Be-doped rock-salt SrO (1 Be replacing Sr in 16 formula units), at zero stress by HSE06 on r2SCAN+rVV10 geometries (remark: not checked against measurements) → energy relative to 0.937 rock-salt SrO + 0.063 wurtzite BeO 120 meV per formula unit